* osmium monosilicide (No. 221), isolated 0.62 nm thick (110) slab, 3 atomic layers thick, [001] transport direction, T = 300 K: r2SCAN (remark: not checked against measurements) ballistic conductance per unit width at E − EF = -0.2 eV 7.37 G₀/nm, ballistic conductance per unit width at E − EF = -0.1 eV 8.28 G₀/nm, ballistic conductance per unit width at E − EF = +0.1 eV 7.59 G₀/nm, ballistic conductance per unit width at E − EF = +0.2 eV 7.78 G₀/nm
* tungsten (No. 229), isolated 1.12 nm thick (110) slab, slab of 5 atomic layers, ordered O adlayer (7 atoms/nm²) on the top surface, 300 K, transport along [1-1-1]: r2SCAN (remark: not checked against measurements) ballistic conductance per unit width at E − EF = -0.2 eV 10.6 G₀/nm, ballistic conductance per unit width at E − EF = -0.1 eV 11.0 G₀/nm, ballistic conductance per unit width at E − EF = +0.1 eV 12.3 G₀/nm, ballistic conductance per unit width at E − EF = +0.2 eV 12.7 G₀/nm
* purple gold (No. 225), isolated 1.7 nm thick (110) slab, 8 atomic layers thick, [001] transport direction, T = 300 K: PBEsol on rescaled r²SCAN geometries (remark: not checked against measurements) ballistic conductance per unit width at E − EF = -0.2 eV 14.1 G₀/nm, ballistic conductance per unit width at E − EF = -0.1 eV 14.3 G₀/nm, ballistic conductance per unit width at E − EF = +0.1 eV 14.0 G₀/nm, ballistic conductance per unit width at E − EF = +0.2 eV 13.2 G₀/nm
* Al3Pd2 (No. 164), isolated 3.1 nm thick (0001) slab, [1-100] transport at 300 K, 30 atomic layers, two Al-terminated surfaces with an as-cut outer Al–Pd interlayer distance of 1.02 Å: RPBE on rescaled r²SCAN geometries (remark: not checked against measurements) ballistic conductance per unit width at E − EF = -0.2 eV 22.8 G₀/nm, ballistic conductance per unit width at E − EF = -0.1 eV 23.0 G₀/nm, ballistic conductance per unit width at E − EF = +0.1 eV 20.2 G₀/nm, ballistic conductance per unit width at E − EF = +0.2 eV 20.1 G₀/nm
* AlSc (No. 221), isolated 4.06 nm thick (110) slab, 17 atomic layers thick, [1-10] transport direction, T = 300 K: RPBE on rescaled r²SCAN geometries (remark: not checked against measurements) ballistic conductance per unit width G/W 19.0 G₀/nm, ballistic conductance per unit area 0.358 ×10¹⁵ S/m², ballistic conductance per unit area normalised by its bulk value 0.924, bulk-normalized conductivity (CRTA, same τ as bulk) 0.772
* zirconium trialuminide (No. 139), isolated 1.94 nm thick (001) slab, D0₂₃ structure, 13 atomic layers, Al-terminated on both faces with the cut 2.14 Å above the next Al/Zr layer, 300 K, current along [010]: r2SCAN (remark: not checked against measurements) ballistic conductance per unit width at E − EF = -0.2 eV 9.80 G₀/nm, ballistic conductance per unit width at E − EF = -0.1 eV 11.4 G₀/nm, ballistic conductance per unit width at E − EF = +0.1 eV 13.1 G₀/nm, ballistic conductance per unit width at E − EF = +0.2 eV 13.5 G₀/nm
* cobalt (No. 225), isolated 1.84 nm thick (110) slab, 15 atomic layers thick, [1-10] transport direction, T = 300 K: RPBE on rescaled PBEsol geometries (remark: not checked against measurements; a lower magnetic state may have been missed) ballistic conductance per unit width at E − EF = -0.2 eV 29.6 G₀/nm, ballistic conductance per unit width at E − EF = -0.1 eV 29.7 G₀/nm, ballistic conductance per unit width at E − EF = +0.1 eV 32.4 G₀/nm, ballistic conductance per unit width at E − EF = +0.2 eV 33.4 G₀/nm
* copper dialuminide (No. 140), isolated 1.12 nm thick (101) slab, 18-atomic-layer slab, both surfaces Al-terminated, unrelaxed spacing of 0.34 Å to the subsurface Cu layer, ordered N adlayer (4.3 atoms/nm²) on the top surface, T = 300 K, transport along [1-1-1]: PBEsol on rescaled r²SCAN geometries (remark: not checked against measurements; partly reconstructed from the ideal cut) ballistic conductance per unit width at E − EF = -0.2 eV 6.42 G₀/nm, ballistic conductance per unit width at E − EF = -0.1 eV 5.89 G₀/nm, ballistic conductance per unit width at E − EF = +0.1 eV 5.90 G₀/nm, ballistic conductance per unit width at E − EF = +0.2 eV 5.88 G₀/nm